Within ωB97X-D3(BJ), the gas-phase reaction HfCpCl3 + SiH3NHSiH3 → Hf(N(SiH3)2)CpCl2 + HCl (second reactant: a molecular model of an imide bridge; surface modeled: silicon nitride) is found to have a ΔS‡(298 K, 1 bar) relative to separated reactants on the singlet surface of -211.9 J/(mol K) and a vibrational zero-point component of Δ‡H on the singlet PES referenced to the separated reactants of -5.0 kJ mol⁻¹. Within ωB97X-D3(BJ), the gas-phase protolysis CoCp(CO)2 + HI → CoI(CO)2 + CpH is found to have a ΔS‡(298 K, 1 bar) relative to separated reactants on the singlet surface of -153.8 J/(mol K) and a vibrational zero-point component of Δ‡H on the singlet PES referenced to the separated reactants of 1.4 kJ mol⁻¹. Within ωB97X-D3(BJ), ligand exchange between Ga(CH$_{3}$)$_{3}$ and SiH$_{3}$N(CH$_{3}$)$_{2}$ to give Ga(N(CH$_{3}$)$_{2}$)(CH$_{3}$)$_{2}$ and SiH$_{3}$CH$_{3}$ in the gas phase is found to have a ΔS‡(298 K, 1 bar) relative to separated reactants on the singlet surface of -212.2 J/(mol K) and a vibrational zero-point component of Δ‡H on the singlet PES referenced to the separated reactants of 12.0 kJ mol⁻¹. the gas-phase reaction HfCl4 + SiH3OH → Hf(OSiH3)Cl3 + HCl (second reactant: a molecular model of a lone silanol, in its smallest model; surface modeled: silica) was studied in ωB97X-D3(BJ), where its ΔS‡(298 K, 1 bar) relative to separated reactants on the singlet surface equals -158.4 J/(mol K) and its vibrational zero-point component of Δ‡H on the singlet PES referenced to the separated reactants equals -7.8 kJ mol⁻¹. the gas-phase ligand exchange Pt(MeCp)(CH3)3 + Zn(C2H5)2 → Pt(C2H5)(MeCp)(CH3)2 + Zn(C2H5)(CH3) was studied in ωB97X-D3(BJ), where its ΔS‡(298 K, 1 bar) relative to separated reactants on the singlet surface equals -225.5 J/(mol K) and its vibrational zero-point component of Δ‡H on the singlet PES referenced to the separated reactants equals 3.4 kJ mol⁻¹. Within ωB97X-D3(BJ), the gas-phase reaction HfCp2Cl2 + Si(OH)3(Si(OH)3) → Hf(Si(OH)3)Cp2Cl + SiCl(OH)3 (second reactant: a molecular model of an oxygen vacancy, which is an Si-Si bond; surface modeled: silica) (remark: another of the model's groups binds in the highest saddle, which may lie too low) is found to have a ΔS‡(298 K, 1 bar) relative to separated reactants on the singlet surface of -221.6 J/(mol K) and a vibrational zero-point component of Δ‡H on the singlet PES referenced to the separated reactants of 6.7 kJ mol⁻¹. the reaction of Al(CH$_{3}$)$_{3}$ with HCOOH to form Al(HCOO)(CH$_{3}$)$_{2}$ and CH$_{4}$ in the gas phase was studied in ωB97X-D3(BJ), where its ΔS‡(298 K, 1 bar) relative to separated reactants on the singlet surface equals -179.5 J/(mol K) and its vibrational zero-point component of Δ‡H on the singlet PES referenced to the separated reactants equals -0.5 kJ mol⁻¹. the reaction of SiH$_{2}$I$_{2}$ with HCOOH to form SiH$_{2}$IOCHO and HI in the gas phase was studied in ωB97X-D3(BJ), where its ΔS‡(298 K, 1 bar) relative to separated reactants on the singlet surface equals -174.3 J/(mol K) and its vibrational zero-point component of Δ‡H on the singlet PES referenced to the separated reactants equals 5.1 kJ mol⁻¹. Within ωB97X-D3(BJ), the gas-phase reaction RuCp2 + C6H5OH → Ru(OC6H5)Cp + CpH (second reactant: a molecular model of a phenolic hydroxyl; surface modeled: an oxidised carbon mask, or a resist) is found to have a ΔS‡(298 K, 1 bar) relative to separated reactants on the singlet surface of -157.6 J/(mol K) and a vibrational zero-point component of Δ‡H on the singlet PES referenced to the separated reactants of -13.2 kJ mol⁻¹. Within ωB97X-D3(BJ), the addition reaction WOF$_{4}$ + HI → W(OH)F$_{4}$I in the gas phase is found to have a ΔS‡(298 K, 1 bar) relative to separated reactants on the singlet surface of -139.5 J/(mol K) and a vibrational zero-point component of Δ‡H on the singlet PES referenced to the separated reactants of -0.9 kJ mol⁻¹. Within ωB97X-D3(BJ), the oxidative addition reaction [Rh(cod)(acac)] + SiH$_{2}$Cl$_{2}$ → [RhH(SiHCl$_{2}$)(cod)(acac)] in the gas phase (acac: acetylacetonate, cod: 1,5-cyclooctadiene) is found to have a ΔS‡(298 K, 1 bar) relative to separated reactants on the singlet surface of -185.1 J/(mol K) and a vibrational zero-point component of Δ‡H on the singlet PES referenced to the separated reactants of 4.4 kJ mol⁻¹. oxygen atom transfer between RhCl(CO) and N$_{2}$O to give RhOCl(CO) and N$_{2}$ in the gas phase was studied in ωB97X-D3(BJ), where its ΔS‡ for the triplet channel referenced to the isolated reactants (T = 298 K, p = 1 bar) equals -127.0 J/(mol K) and its zero-point vibrational energy (ZPVE) contribution to the enthalpy of activation from the isolated reactants on the triplet surface equals -4.3 kJ mol⁻¹. Within ωB97X-D3(BJ), the reaction of MoOCl$_{4}$ with HCOOH to form MoO(HCOO)Cl$_{3}$ and HCl in the gas phase is found to have a ΔS‡(298 K, 1 bar) relative to separated reactants on the singlet surface of -148.9 J/(mol K) and a vibrational zero-point component of Δ‡H on the singlet PES referenced to the separated reactants of -7.4 kJ mol⁻¹. Within ωB97X-D3(BJ), the gas-phase reaction Ru(C2H5)Cp(CO)2 + SiH(OSiH3)3 → Ru(Si(OSiH3)3)Cp(CO)2 + C2H6 (second reactant: a molecular model of a hydride; surface modeled: silica) is found to have a ΔS‡(298 K, 1 bar) relative to separated reactants on the singlet surface of -185.5 J/(mol K) and a vibrational zero-point component of Δ‡H on the singlet PES referenced to the separated reactants of -6.3 kJ mol⁻¹. the gas-phase oxidative addition IrCp(CO) + H2O → IrHCp(OH)(CO) was studied in ωB97X-D3(BJ), where its ΔS‡(298 K, 1 bar) relative to separated reactants on the singlet surface equals -163.5 J/(mol K) and its vibrational zero-point component of Δ‡H on the singlet PES referenced to the separated reactants equals 0.0 kJ mol⁻¹. Within ωB97X-D3(BJ), the gas-phase reaction C6H5NH2 + cyclo[OSiH2OSiH2OSiH2OSiH2] → C6H5NHSiH2OSiH2OSiH2OSiH2OH (second reactant: a molecular model of a siloxane ring of four Si; surface modeled: silica) is found to have a ΔS‡(298 K, 1 bar) relative to separated reactants on the singlet surface of -197.3 J/(mol K) and a vibrational zero-point component of Δ‡H on the singlet PES referenced to the separated reactants of 4.3 kJ mol⁻¹. the gas-phase ligand-exchange reaction InF$_{3}$ + Si$_{2}$H$_{6}$ → InHF$_{2}$ + SiH$_{3}$SiH$_{2}$F was studied in ωB97X-D3(BJ), where its ΔS‡(298 K, 1 bar) relative to separated reactants on the singlet surface equals -147.5 J/(mol K) and its vibrational zero-point component of Δ‡H on the singlet PES referenced to the separated reactants equals 3.4 kJ mol⁻¹. Within ωB97X-D3(BJ), the gas-phase reaction Ru(EtCp)2 + Si(NH2)4 → Ru(NHSi(NH2)3)(EtCp) + EtCpH (second reactant: a molecular model of an amino group; surface modeled: silicon nitride; EtCpH: 1-ethylcyclopentadiene) (remark: another of the model's groups binds in the highest saddle, which may lie too low) is found to have a ΔS‡(298 K, 1 bar) relative to separated reactants on the singlet surface of -189.3 J/(mol K) and a vibrational zero-point component of Δ‡H on the singlet PES referenced to the separated reactants of -8.5 kJ mol⁻¹. the abstraction reaction WO$_{2}$Cl$_{2}$ + SiH$_{3}$ → WO$_{2}$Cl + SiH$_{3}$Cl in the gas phase was studied in ωB97X-D3(BJ), where its Δ‡S at 298 K and 1 bar (doublet PES, referenced to separated reactants) equals -147.0 J/(mol K) and its ZPE correction to the doublet barrier height measured from the isolated reactants equals 9.1 kJ mol⁻¹. Within ωB97X-D3(BJ), gas-phase Si$_{2}$H$_{6}$ activation by Rh(CH$_{2}$CHCH$_{2}$)(CO) through oxidative addition to yield Rh(CH$_{2}$CHCH$_{2}$)(SiH$_{3}$)$_{2}$(CO) is found to have a ΔS‡(298 K, 1 bar) relative to separated reactants on the singlet surface of -184.4 J/(mol K) and a vibrational zero-point component of Δ‡H on the singlet PES referenced to the separated reactants of 6.3 kJ mol⁻¹. the gas-phase reaction Ru(cymene) + Si(OH)(NH2)3 → RuH(OSi(NH2)3)(cymene) (second reactant: a molecular model of a silanol on nitride; surface modeled: silicon nitride; cymene: p-cymene) was studied in ωB97X-D3(BJ) (ωB97X-V for some structures) (remark: another of the model's groups binds in the highest saddle, which may lie too low), where its ΔS‡ for the triplet channel referenced to the isolated reactants (T = 298 K, p = 1 bar) equals -206.1 J/(mol K) and its zero-point vibrational energy (ZPVE) contribution to the enthalpy of activation from the isolated reactants on the triplet surface equals -3.8 kJ mol⁻¹. the gas-phase reaction Ru(cyclo[CHCHCHCHN])(EtCp) + Si(OH)(OSiH3)3 → Ru(EtCp)(OH) + Si(OSiH3)3(cyclo[NCHCHCHCH]) (second reactant: a molecular model of a lone silanol; surface modeled: silica) was studied in ωB97X-D3(BJ), where its ΔS‡(298 K, 1 bar) relative to separated reactants on the singlet surface equals -248.6 J/(mol K) and its vibrational zero-point component of Δ‡H on the singlet PES referenced to the separated reactants equals 8.1 kJ mol⁻¹. Within ωB97X-D3(BJ), H + MoOCl$_{4}$ → HCl + MoOCl$_{3}$ (abstraction, gas phase) is found to have a Δ‡S at 298 K and 1 bar (doublet PES, referenced to separated reactants) of -78.9 J/(mol K) and a ZPE correction to the doublet barrier height measured from the isolated reactants of 2.4 kJ mol⁻¹. the gas-phase protolysis Al(C2H5)3 + HI → Al(C2H5)2I + C2H6 was studied in ωB97X-D3(BJ), where its ΔS‡(298 K, 1 bar) relative to separated reactants on the singlet surface equals -150.3 J/(mol K) and its vibrational zero-point component of Δ‡H on the singlet PES referenced to the separated reactants equals 4.4 kJ mol⁻¹.